First-principles data

| formula | space group | theory | remark | energy relative to the Imm2 structure [meV/atom] |
|---|---|---|---|---|
| MgO$_{3}$Zn$_{2}$ | P-3m1 | rigid-ion Morse (force field) | - | -103.0 |
| Al2SSe2 | I41md | r2SCAN+D4 | doubtful: it includes the strain energy of another functional's geometry | 42.74 |